{"compound": "gaseous HI", "system": "name: hydrogen iodide", "method": "ωB97X-D3(BJ)", "I-H distance [Å]": 1.604}